Si2H6* decomposition to 2 SiH3* on the acetylacetonate-covered Ru(0001) surface (1.9 ligands/nm²), 1.59 nm² cell, acac: acetylacetonate by harmonic transition-state theory on rev-vdW-DF2 (remark: this method missed its lab check on clean surfaces' barriers; a bond is so stretched that an adsorbate may be little more than its pieces; the barrier may be too high, as the path starts above the reactants' lowest state; an earlier saddle may be higher) -> lg(k_rev/s⁻¹) at 300 °C, site-normalised, unit coverages 2.0
dissociation of adsorbed Si2H6 into adsorbed SiH3SiH2 and H on F-precovered Ir(211) (12.8 F atoms per nm²), supercell area of 1.09 nm² by harmonic transition-state theory on RPBE//rev-vdW-DF2 (remark: the layer rearranges into a higher form than its reference, and a lower one may exist; an adsorbate has partly split; an adsorbed state may be short-lived; the barrier may be too low, as DFT didn't follow the whole path; an earlier saddle may be higher) -> lg(k_rev/s⁻¹) at 300 °C, site-normalised, unit coverages 7.2
I abstraction from adsorbed SiIN(C(CH3)(NCH(CH3)2))(CH(CH3)2) to give adsorbed SiN(C(CH3)(NCH(CH3)2))(CH(CH3)2) and adsorbed I on the Ni/Si-terminated NiSi(010) surface (axes b < a < c) by harmonic transition-state theory on r2SCAN+rVV10//rev-vdW-DF2 (remark: the same calculation in rev-vdW-DF2 missed its lab check on barriers; the surface itself rearranges) -> lg(k_rev/s⁻¹) at 300 °C, site-normalised, unit coverages 5.2
the reaction Si3H8* → SiH3SiH2SiH2* + H* on Si-terminated NbSi2(10-12) precovered with 7.8 CH3O per nm², 1.53 nm² cell by harmonic transition-state theory on rev-vdW-DF2 (remark: this method missed its lab check on clean surfaces' barriers; the surface itself rearranges; the layer rearranges into a higher form than its reference, and a lower one may exist; the barrier may be too high, as the path starts above the reactants' lowest state) -> lg(k_rev/s⁻¹) at 300 °C, site-normalised, unit coverages -0.4